When the vacancy-Ag pair (Vac_{O}–Ag_{Zn}) in wurtzite ZnO (space group P6_3mc) (charge 0, spin 1/2, about Cs symmetry, nucleus: Zn with 3 O at 1.93 to 1.94 Å, 2.79 Å from the atom with the most spin) is calculated with HSE06 (remark: this charge is never the stable one; the isotropic part lacks core polarization), the isotropic ⁶⁷Zn hyperfine coupling a is 48.0 MHz and the axial ⁶⁷Zn hyperfine coupling b (A∥ = a + 2b) is 6.01 MHz.